Calculated properties

α-cristobalite SiO2(101) with a single-silanol surface concentration of 4.9 × 10¹⁴ cm⁻², reaction Zr-O-H* + TiCl4 → Zr-O-TiCl3* + HCl (next cycle's ligand exchange; following O-H* + ZrCl4 → O-ZrCl3* + HCl and then O-ZrCl3* + H2O → O-ZrCl2(OH)* + HCl and then O-ZrCl2(OH)* + H2O → O-ZrCl(OH)2* + HCl and then O-ZrCl(OH)2* + H2O → O-Zr(OH)3* + HCl; the grafted Zr is bonded to one O and one OH of the surface), 1.63 nm² supercell; transition-state theory on HSE06-D3(BJ)//r2SCAN+rVV10 (remark: r2SCAN+rVV10 missed its lab check on barriers; other bonds change too; the products lie above the transition state); log10 of the reaction rate per free site (s⁻¹) from the gas phase at 1 Torr and 400 °C 3.7; log10 surface reaction rate constant (s⁻¹, from the adsorbed state, 100 °C) -2.5; log10 surface reaction rate constant (s⁻¹, from the adsorbed state, 200 °C) 0.7; log10 surface reaction rate constant (s⁻¹, from the adsorbed state, 300 °C) 2.7; log10 surface reaction rate constant (s⁻¹, from the adsorbed state, 400 °C) 4.2
H-covered GaN(0001)-(2×2) surface with N adatoms, reaction Zn(C2H5)2(g) + H* → ZnC2H5* + C2H6(g) (exchange with a surface group; the molecule's C atom bonds to the surface group's H atom, and the rest of the molecule stays on the surface) at a surface N adatom, 1.05 nm² surface cell; transition-state theory on HSE06-D3(BJ)//r2SCAN+rVV10 (remark: not checked against measurements; a lower path may exist); log10 of the reaction rate per free site in s⁻¹ from the gas at 1 Torr and 700 °C -1.6; log10 of the reaction rate per free site in s⁻¹ from the gas at 1 Torr and 900 °C -0.9; log10 of the reaction rate per free site in s⁻¹ from the gas at 1 Torr and 1100 °C -0.4; log10 k_ads→TS (k in s⁻¹) at 700 °C 6.0; log10 k_ads→TS (k in s⁻¹) at 900 °C 7.2; log10 k_ads→TS (k in s⁻¹) at 1100 °C 8.1
clean Ge(111)-(2×2) with adatoms, reaction SiH3CH3(g) → SiH3* + CH3* (dissociative adsorption; SiH3 goes to the Ge rest atom and CH3 to the Ge adatom) at an adatom and the nearest rest atom (bare Ge and bare Ge), 1.66 nm² surface cell; transition-state theory on HSE06-D3(BJ)//r2SCAN+rVV10 (remark: r2SCAN+rVV10 missed its lab check on barriers); log10 of the reaction rate per free site in s⁻¹ from the gas at 1 Torr and 300 °C -9.2; log10 of the reaction rate per free site in s⁻¹ from the gas at 1 Torr and 400 °C -7.6; log10 of the reaction rate per free site in s⁻¹ from the gas at 1 Torr and 500 °C -6.4; log10 k_ads→TS (k in s⁻¹) at 300 °C -3.2; log10 k_ads→TS (k in s⁻¹) at 400 °C -1.1; log10 k_ads→TS (k in s⁻¹) at 500 °C 0.4
clean InSb(110), reaction Sb(CH3)3(g) → Sb(CH3)2* + CH3* (dissociative adsorption; Sb(CH3)2 goes to the Sb atom and CH3 to the In atom) at two bonded surface atoms (bare In and bare Sb), 1.80 nm² cell; transition-state theory on RPBE//r2SCAN+rVV10 (remark: r2SCAN+rVV10 missed its lab check on barriers); log10 of the reaction rate per free site in s⁻¹ from the gas at 1 Torr and 300 °C -15.4; log10 of the reaction rate per free site in s⁻¹ from the gas at 1 Torr and 400 °C -13.0; log10 of the reaction rate per free site in s⁻¹ from the gas at 1 Torr and 500 °C -11.2